formula & space group & system & theory & remark & result \\
\hline
β-silicon nitride & P6$_3$/m & carbon–vacancy defect pair (C$_{\mathrm{Si}}$–V$_{\mathrm{Si}}$) & HSE06 hybrid DFT & C_Si–v_Si(+2) can rearrange into a lower defect; the host may rearrange around C_Si–v_Si(+2); C_Si–v_Si can rearrange into a lower defect; v_Si can rearrange into a lower defect & binding energy E$_b$ for (C$_{\mathrm{Si}}$–V$_{\mathrm{Si}}$)[+2] from C$_{\mathrm{Si}}$[+1] + V$_{\mathrm{Si}}$[0] + h⁺ (energy released on pairing) 2.90 eV \\
(010) Bi1 Cu1 O2 surface & P2$_1$/m & terminated by Bi1 Cu1 O2 over Bi1 Cu1 O2 & r2SCAN+rVV10 & - & surface energy σ 0.69 J/m^2 \\
baddeleyite (zirconium dioxide) & - & titanium–vacancy defect pair (Ti$_{\mathrm{Zr}}$–V$_{\mathrm{Zr}}$) & r2SCAN meta-GGA & the host may rearrange around Ti_Zr–v_Zr(0); Ti_Zr–v_Zr can rearrange into a lower defect; the host may rearrange around v_Zr(0); v_Zr can rearrange into a lower defect & binding energy E$_b$ for (Ti$_{\mathrm{Zr}}$–V$_{\mathrm{Zr}}$)[0] from Ti$_{\mathrm{Zr}}$[0] + V$_{\mathrm{Zr}}$[0] (energy released on pairing) 0.43 eV \\
alpha-quartz SiO2 & P3221 & B on Si's site, in the growth that favours it most & r2SCAN with HSE06 band edges & further charges may be stable & formation energy ΔE$_f$ with the Fermi level at the center of the bandgap 0.70 eV \\
InGaZnO4 & P2/m & Mg on Zn's site next to a vacancy of In, an ordered alloy & r2SCAN meta-GGA & Mg_Zn–v_In(-3) can rearrange into a lower defect; Mg_Zn–v_In can rearrange into a lower defect & binding energy E$_b$ for (Mg$_{\mathrm{Zn}}$–V$_{\mathrm{In}}$)[-3] from Mg$_{\mathrm{Zn}}$[0] + V$_{\mathrm{In}}$[-3] (energy released on pairing) -0.04 eV \\
Ca3 O1 Si1 & Imma & silicon vacancy (V$_{\mathrm{Si}}$) & DD-RSH-CAM & further charges may be stable & ε(+1/+2) − E$_v$ 0.49 eV; E$_c$ − ε(+1/+2) 0.01 eV; ε(0/+1) − E$_v$ 0.50 eV; E$_c$ − ε(0/+1) 0.00 eV \\
(211) La2 Nb1 O5 surface & I4/m & terminated by O (out of 4 O) over 3 O (out of 4 O) and Nb, from the bulk band edges & r2SCAN meta-GGA & - & E$_{vac}$ − E$_{CBM}$ 4.54 eV \\
rutile SnO2 & P42/mnm & Ga on Sn's site next to N on O's site & HSE06 hybrid DFT & Ga_Sn–N_O(+3) has rearranged away from the named sites & ε(-1/+3) − E$_v$ 1.72 eV; E$_c$ − ε(-1/+3) 1.12 eV \\
(10$\bar{1}$) Cs1 O12 P4 Tb1 surface & P2$_1$ & terminated by a half layer of O over 2 O, a half layer of O and TbP, from the bulk band edges & r2SCAN meta-GGA & 4f levels left out & E$_{vac}$ − E$_{CBM}$ 2.34 eV \\
Ag2InGaTe2Se2 & C2 & (20-1) surface, ending in AgInTe2 over AgGaSe2, from the bulk band edges & HSE06 hybrid DFT & - & valence band maximum below the vacuum level 5.72 eV \\
(010) C$_6$H$_8$Cl$_2$O$_4$Pb$_2$ surface & P2$_1$/c & terminated by Cl over Pb & r2SCAN+rVV10 & - & filled surface-state level above E$_v$ 0.10 eV; offset of the empty surface band minimum below the bulk CBM 0.16 eV; direction-averaged surface stress (tensile positive) 0.8 N/m \\
Hf (hafnium) & P6$_3$/mmc & (10$\bar{1}$2) surface plane, terminated by Hf over 2 Hf & r2SCAN meta-GGA & - & outward displacement of the outermost Hf atoms relative to the slab centre -0.10 Å \\
BiPS$_4$ (bismuth thiophosphate) & Ibca & zirconium incorporated on the bismuth sublattice (Zr$_{\mathrm{Bi}}$), 8e (0, 0.25, 0.11), under optimal growth conditions for forming this defect & r2SCAN+rVV10 with HSE06 band edges & further charges may be stable & formation energy E$_f$ of the defect with charge +1 for a Fermi level at the top of the valence band -0.92 eV \\
(010) Na1 O3 Rb1 Ti1 surface & C2/c & terminated by Rb over O & r2SCAN meta-GGA & - & surface energy σ 0.62 J/m^2 \\
Ca2 Cl1 O4 V1 & Pbcm & lanthanum incorporated on the calcium sublattice (La$_{\mathrm{Ca}}$), Wyckoff position 4d (0.36, 0.53, 0.25) & r2SCAN with HSE06 band edges & further charges may be stable & zero-phonon energy for hole capture at a centre of charge 0 3.91 eV; reorganisation energy λ for hole capture by a centre of charge 0 0.72 eV; mean phonon energy of the q → q + 1 hole-capture transition with q = 0 78 meV; Huang–Rhys factor (lower bound) for hole capture in the 0 charge state 9.2; classical activation barrier to radiationless hole capture at a centre of charge 0 3.56 eV; luminescence peak if a centre of charge 0 captures a hole radiatively 3.19 eV \\
(110) Ba1 Cr1 F5 surface & P2$_1$2$_1$2$_1$ & terminated by a half layer of F over a half layer of F and F, from the bulk band edges & r2SCAN+U & - & E$_{vac}$ − E$_{CBM}$ 3.23 eV \\